{"compound": "Nb3Co4Ga2", "space_group": "#164", "method": "r2SCAN", "ε_2^inter(0.5 eV)": 35, "ε_2^inter(0.75 eV)": 31, "ε_2^inter(1 eV)": 31, "ε_2^inter(1.25 eV)": 22, "ε_2^inter(1.5 eV)": 27, "ε_2^inter(2 eV)": 31}
{"compound": "Zr2ZnAs", "space_group": "Amm2", "method": "r2SCAN", "ε_2^inter(3 eV)": 13, "ε_2^inter(5 eV)": 8.8}
{"compound": "Sc5Pt6Sn", "space_group": "#71", "method": "r2SCAN", "ε_2^inter(3 eV)": 7.0, "ε_2^inter(5 eV)": 14}
{"compound": "Ti2RuGe2", "space_group": "#127", "method": "r2SCAN", "ε_2^inter(3 eV)": 15, "ε_2^inter(5 eV)": 8.9}
{"compound": "TiTeSe", "space_group": "#10", "method": "r2SCAN+rVV10", "ε_2^inter(0.5 eV)": 23, "ε_2^inter(0.75 eV)": 18, "ε_2^inter(1 eV)": 18, "ε_2^inter(1.25 eV)": 19, "ε_2^inter(1.5 eV)": 16, "ε_2^inter(2 eV)": 9.2}
{"compound": "NiCo2Se4", "space_group": "#227", "method": "r2SCAN", "ε_2^inter(0.5 eV)": 74, "ε_2^inter(0.75 eV)": 28, "ε_2^inter(1 eV)": 9.9, "ε_2^inter(1.25 eV)": 16, "ε_2^inter(1.5 eV)": 21, "ε_2^inter(2 eV)": 20}
{"compound": "La2Pt4SnGe3", "space_group": "P-4m2", "method": "r2SCAN", "ε_2^inter(3 eV)": 8.4, "ε_2^inter(5 eV)": 9.0}
{"compound": "Zr2Te3", "space_group": "#12", "method": "r2SCAN+rVV10", "ε_2^inter(0.5 eV)": 26, "ε_2^inter(0.75 eV)": 28, "ε_2^inter(1 eV)": 18, "ε_2^inter(1.25 eV)": 9.8, "ε_2^inter(1.5 eV)": 8.6, "ε_2^inter(2 eV)": 7.8}